compound; system; theory; remark; result
hydroxylated monoclinic HfO2(-111), with 2.3 terminal OH and 2.3 bridging OH per nm²; "reaction O-Mg(C5H5)* + H2O → O-Mg(OH)* + CpH (co-reactant's ligand exchange; following O-H* + MgCp2 → O-Mg(C5H5)* + CpH; the grafted Mg is bonded to two O and one OH of the surface), 1.31 nm² cell"; r2SCAN+rVV10; not checked against measurements; "ΔE_ads of the pre-reaction complex (negative when bound) -1.45 eV; reaction energy from separated reactants to separated products -0.14 eV; energy of reaction ΔE_r at the most favourable site studied (reactants and products both separated) -0.35 eV; energy of the adsorbed products relative to the separated reactants, prior to desorption -1.19 eV; volatile by-product desorption energy 1.06 eV"
Si(100)-(2×1), with one Cl on each dimer atom; etch step (*Si)2(*SiCl)SiCl + Br(g) → Si-Br-Si, with the radical bridging the two atoms whose bond has parted (Br• breaking the Si-Si dimer bond), 1.18 nm² cell; HSE06-D3(BJ)//r2SCAN+rVV10 with a ωB97M-V cluster correction; "not checked against measurements; without the halogen atom's spin-orbit coupling"; ΔE_ads before reaction (negative if bound) -0.19 eV
α-phase Al2O3(0001) surface after hydroxylation, with an areal density of bridging OH of 15.3 nm⁻²; "reaction O-H* + Mn(iPr-amd)2 → O-Mn(iPr-amd)* + HiPr-amd (first ligand exchange; iPr-amd = N,N'-diisopropylacetamidinato), surface supercell of 1.37 nm²"; RPBE//r2SCAN+rVV10; "not checked against measurements; a bond of the adsorbed molecule has already changed"; adsorption energy of the reactant before it reacts (negative values mean binding) 2.08 eV
α-cristobalite SiO2(101) with single silanols (one OH per surface Si) at 4.9 per nm²; "reaction O-Sb(OEt)2* + H2S → O-Sb(OEt)(SH)* + EtOH (co-reactant's ligand exchange; following O-H* + Sb(OEt)3 → O-Sb(OEt)2* + EtOH; the grafted Sb is bonded to one O of the surface), surface supercell of 1.63 nm²"; rev-vdW-DF2//r2SCAN+rVV10; not checked against measurements; "adsorption energy of the reactant before it reacts (negative values mean binding) -0.38 eV; reaction energy from separated reactants to separated products 0.01 eV; ΔE_rxn from the separated reactants to the adsorbed products, prior to desorption -0.06 eV; energy of desorption of the gaseous product 0.07 eV"
bare Ge(100), with buckled dimers (p(2×2)); reaction SiH(NMe2)3 → SiH(NMe2)2* + NMe2* (dissociative adsorption), surface supercell of 1.28 nm²; r2SCAN+rVV10; not checked against measurements; "adsorption energy of the reactant before it reacts (negative values mean binding) -1.58 eV; energy change on going from the separated reactants to the product -1.30 eV; product energy referenced to the separated reactants, at the energetically preferred site found -1.62 eV"
clean Si(001)-(2×1) with the top three layers replaced by Ge; reaction SiH4(g) → SiH3* + H* (dissociative adsorption) at the two atoms of one dimer (bare Ge and bare Ge), surface supercell of 2.36 nm²; HSE06-D3(BJ)//r2SCAN+rVV10; not checked against measurements; "adsorption energy of the reactant before it reacts (negative values mean binding) -0.53 eV; energy change on going from the separated reactants to the product -1.58 eV"
hydroxylated anatase TiO2(001) with 4.7×10¹⁴ cm⁻² terminal OH groups; reaction OH* + H2S → SH* + H2O (surface group's replacement), surface supercell of 1.28 nm²; HSE06-D3(BJ)//r2SCAN+rVV10; not checked against measurements; "adsorption energy of the reactant before it reacts (negative values mean binding) -0.51 eV; reaction energy from separated reactants to separated products 0.51 eV; energy of reaction from isolated reactants to isolated products, at the best site identified 0.33 eV; ΔE_rxn from the separated reactants to the adsorbed products, prior to desorption 0.04 eV; energy of desorption of the gaseous product 0.47 eV"
amorphous Si3N4 functionalized with NH2 (4.3/nm²) and NH (4.3/nm²); "etch step (*N)2SiF2 + HF(g) → (*N)SiF3 + *NH (HF breaking the Si-N back bond; once the site has reacted with 1 HF), Si center, neighbors before reaction F (1.59 Å), F (1.60 Å), N (1.72 Å) and N (1.73 Å), scission of the 1.72 Å bond, 1.16 nm² cell"; r2SCAN+rVV10; "not checked against measurements; one patch of a glass that a learned potential made; one site of one small amorphous model; the surface is metastable, as it has a lower form"; "ΔE_ads prior to reaction (< 0 when bound) -0.83 eV; net energy change from non-interacting reactants to product at the preferred site among those tested -1.49 eV"
HfF4 in amorphous form; ligand transfer F* + BBr3 → Br* + BFBr2, which hands Br to a top Hf atom (originally bonded to 6 F), cell area 1.39 nm²; ωB97M-V//r2SCAN+rVV10; "not checked against measurements; one site of one small amorphous model"; "ΔE_ads before reaction (negative if bound) -0.69 eV; reaction energy from the separated reactants to the separated products -0.49 eV; ΔE_rxn (separated reactants → adsorbed products, before desorption) -0.79 eV; ΔE_des of the gaseous product 0.30 eV"
hydroxylated β-Ga2O3(010) surface (5.8 terminal OH nm⁻², 5.8 bridging OH nm⁻²); "reaction O-SnI3* + H2O → O-SnI2(OH)* + HI (co-reactant's ligand exchange; following O-H* + SnI4 → O-SnI3* + HI; the grafted Sn is bonded to one O and two OH of the surface), surface supercell of 1.37 nm²"; r2SCAN+rVV10; not checked against measurements; "adsorption energy of the reactant before it reacts (negative values mean binding) -0.98 eV; reaction energy from separated reactants to separated products 0.59 eV; energy of reaction from isolated reactants to isolated products, at the best site identified 0.41 eV"
C(100)-(2×1):H diamond, singly H-terminated dimer atoms; "etch step (*C)CH3 + H(g) → *C• + CH4(g) (H• breaking the last C-C back bond; once the site has reacted with 2 H2), cell area 1.01 nm²"; HSE06-D3(BJ)//r2SCAN+rVV10; not checked against measurements; "ΔE_ads before reaction (negative if bound) -0.02 eV; reaction energy from the separated reactants to the separated products -3.74 eV; ΔE_rxn (separated reactants → adsorbed products, before desorption) -3.90 eV; ΔE_des of the gaseous product 0.16 eV"
pristine GaN(10-10) surface; reaction N2H4 → NHNH2* + H* (dissociative adsorption), surface supercell of 0.99 nm²; r2SCAN+rVV10; not checked against measurements; "adsorption energy of the reactant before it reacts (negative values mean binding) -2.14 eV; energy change on going from the separated reactants to the product -2.62 eV; product energy referenced to the separated reactants, at the energetically preferred site found -3.12 eV"
otherwise clean GaAs(111)A-2×2; "reaction PH3(g) + Cl* → PH2* + HCl(g) (exchange with a surface group; the molecule's H atom bonds to the surface group's Cl atom, and the rest of the molecule stays on the surface) at a surface Ga atom, a neighbouring As bears H, 1.66 nm² cell"; rev-vdW-DF2//r2SCAN+rVV10; not checked against measurements; "adsorption energy of the reactant before it reacts (negative values mean binding) -0.59 eV; reaction energy from separated reactants to separated products 1.12 eV; ΔE_rxn from the separated reactants to the adsorbed products, prior to desorption 0.78 eV; energy of desorption of the gaseous product 0.35 eV"
hydroxylated bixbyite In2O3(111), with 3.4 bridging OH per nm²; reaction O-H* + WF6 → O-WF5* + HF (first ligand exchange), 1.78 nm² cell; HSE06-D3(BJ)//r2SCAN+rVV10; "not checked against measurements; other bonds change too"; "adsorption energy of the reactant before it reacts (negative values mean binding) -2.20 eV; reaction energy from separated reactants to separated products -1.30 eV; ΔE_rxn from the separated reactants to the adsorbed products, prior to desorption -2.25 eV; energy of desorption of the gaseous product 0.95 eV"
bare (-111) surface of monoclinic ZrO2; reaction Ti(NMe2)4 → Ti(NMe2)3* + NMe2* (dissociative adsorption), simulation cell of area 1.33 nm²; rev-vdW-DF2//r2SCAN+rVV10; not checked against measurements; "ΔE_ads of the pre-reaction complex (negative when bound) -2.51 eV; relative energy of the product (non-interacting reactants taken as zero) -1.86 eV; ΔE from isolated reactants to the product in its lowest-energy configuration found -3.12 eV"
hydroxylated wurtzite ZnO(10-10), with 3.0 terminal OH, 3.0 bridging OH and 3.0 H2O per nm²; etch step *Zn + *OH + HI(g) → *Zn-I + H2O(g) (HI turning OH into H2O), in-plane cell area of 1.34 nm²; rev-vdW-DF2//r2SCAN+rVV10; not checked against measurements; "ΔE_ads prior to reaction (< 0 when bound) -0.20 eV; reaction energy from separated reactants to separated products -1.01 eV; ΔE (separated reactants → adsorbed products) -1.04 eV; desorption energy E_des of the volatile product 0.03 eV"
ZnF2 surface with (110) orientation; ligand transfer F* + SnCl4 → Cl* + SnFCl3, which hands Cl to a top Zn atom (originally bonded to 5 F), cell area 1.65 nm²; RPBE//r2SCAN+rVV10; not checked against measurements; "ΔE_ads before reaction (negative if bound) 0.43 eV; ΔE_rxn (separated reactants → adsorbed products, before desorption) 0.53 eV; reaction energy with the surface in its lowest-energy configuration found, separated reactants to separated products 0.22 eV"
H-covered 3C-SiC(001)(2×1); reaction SiCl2(g) + H* → SiHCl2* (insertion in a surface bond) at a surface Si atom, surface supercell of 1.52 nm²; ωB97M-V//r2SCAN+rVV10; not checked against measurements; "adsorption energy of the reactant before it reacts (negative values mean binding) -0.43 eV; energy change on going from the separated reactants to the product -1.53 eV"
LaF3 surface with (0001) orientation; ligand transfer F* + Al(NMe2)3 → NMe2* + AlF(NMe2)2, which hands NMe2 to a top La atom (originally bonded to 9 F), cell area 1.33 nm²; HSE06-D3(BJ)//r2SCAN+rVV10; not checked against measurements; "ΔE_ads before reaction (negative if bound) -2.28 eV; reaction energy from the separated reactants to the separated products 0.59 eV; ΔE_rxn (separated reactants → adsorbed products, before desorption) -0.45 eV; ΔE_des of the gaseous product 1.04 eV"
otherwise H-covered InN(0001); reaction SiH2(g) + NH2* → NH(SiH3)* (insertion in a surface bond) at a surface In atom, H on three top atoms in four, a neighbouring In bears H, 1.30 nm² cell; rev-vdW-DF2//r2SCAN+rVV10; "not checked against measurements; a structure isn't fully relaxed; the surface rearranged as it relaxed"; "adsorption energy of the reactant before it reacts (negative values mean binding) -3.51 eV; energy change on going from the separated reactants to the product -2.76 eV"
AlOF in amorphous form; ligand transfer F* + SOCl2 → Cl* + SOFCl, which hands Cl to a top Al atom (originally bonded to 4 F and 2 O), cell area 1.39 nm²; r2SCAN+rVV10; "not checked against measurements; one site of one small amorphous model; the starting site has a lower form"; "ΔE_ads before reaction (negative if bound) -1.00 eV; reaction energy from the separated reactants to the separated products 0.28 eV; ΔE_rxn (separated reactants → adsorbed products, before desorption) 0.41 eV"